FeNi2 (10-10) surface (space group P-62m, no. 189), 11.7 Å thick; HSE12 (remark: doubtful: it includes the strain energy of another functional's geometry); surface energy σ: 1.94 J/m²
Sr2NbO4 (space group I4/mmm, no. 139), neutral oxygen monovacancy (next to 1 Nb), 35-atom supercell, referenced to the pure elements; OFR2 (remark: doubtful: it includes the strain energy of another functional's geometry); energy of formation: 5.72 eV
Na2ScAgCl6 (space group R3, no. 146), neutral native chlorine interstitial, supercell of 30 atoms; LDA; total spin moment m_s of the cell: 1 Bohr magnetons; largest local magnetic moment (spin contribution): 0.289 Bohr magnetons
CsRhSe2 (11-20) surface (space group P-3m1, no. 164), 11.6 Å thick; HSE06; calculated direct band gap: 1.264 eV
K2NaIrCl6 (space group I4/m), S substituting for Cl (2-fold site), 1 in 18; SevenNet-l3i5 (machine-learned potential); substitution energy E_sub: 1.78 eV
Ba2Rh3PdSb4 (space group P-4m2, no. 115), neutral antimony monovacancy (site 3 of 3), supercell of 30 atoms; r²SCAN; average outward displacement of the defect's nearest neighbors: 0.407 Å; maximum displacement of a host atom from its unrelaxed position: 0.526 Å
CrNi2 (space group I4/mmm), neutral Ni-on-Cr antisite, 27-atom cell, Ni-rich; r²SCAN; energy of formation: 0.39 eV
Zr2Pd9Al (space group P4/mmm, no. 123); PBEsol; mean density of states in a window of roughly ±0.4 eV centred on E_F: 0.379 states/eV per atom